{"formula": "F solute atom at the [001] symmetric tilt Σ5 (310) grain boundary in face-centred cubic Rh", "case": "substituting for Rh 0.2 Å from the boundary plane, one solute atom per 0.91 nm²", "xc": "r²SCAN", "remark": "this method missed its lab check", "dopant or impurity segregation energy, bulk Rh substitutional site as zero (negative if trapped) [eV]": -1.35}